{"formula": "Li2SnGeSe3S", "sg": "No. 8", "xc": "SevenNet-l3i5 (machine-learned potential)", "remark": "doubtful: the cell and its end members may not have kept one structure", "energy of mixing from Li2SnGeS4 and Li2SnGeSe4 in the Cm structure [meV/atom]": 0.101}